Computed values

formula & system & method & remark & interfacial O–Ta contact density (O in the film, Ta in the electrode) [per nm²] & minimum distance between O in the film and Ta in the electrode [angstrom] & mean interfacial bond length between film O and electrode Ta [angstrom] & interfacial Hf–Ta contact density (Hf in the film, Ta in the electrode) [per nm²] & minimum distance between Hf in the film and Ta in the electrode [angstrom] & mean interfacial bond length between film Hf and electrode Ta [angstrom] \\
\hline
ferroelectric o-phase (Pca21) Hf$_{0.5}$Zr$_{0.5}$O$_{2}$ (001) layer between two grounded Ta-terminated TaN (111) contacts & 8 cation planes thick, ordered alloy, rock-salt TaN strained to fit the film, abrupt single-domain model, polarization counted from cubic fluorite, with 1/2 O removed and 1/2 F added for each outermost cation at its top interface, polarized toward the top interface, at the interface that the polarization points away from & r2SCAN+rVV10 & not checked against measurements; an electrode reconstructed & 22.7 & 2.10 & 2.19 & 13.9 & 2.94 & 3.55 \\